First-principles data

interstitial N2 molecule in 2:1:1 amorphous In-Ga-Zn oxide (ratio In:Ga:Zn) by DFT-HSE06 (remark: a learned potential made the glass; not checked against measurements; a lower hop is often missed; one hop doesn't show how mobile it is) => N2 migration barrier standard deviation (lowest single hop per site, over sites next to voids, defect charge 0) 1.27 eV
interstitial O2 molecule in a-GaZnO with Ga:Zn = 1:1 by DFT-r2SCAN (remark: a learned potential made the glass; not checked against measurements; it may sooner change its charge at most sites; a lower hop is often missed; one hop doesn't show how mobile it is) => O2 migration barrier standard deviation (lowest single hop per site, over sites next to voids, defect charge 0) 0.45 eV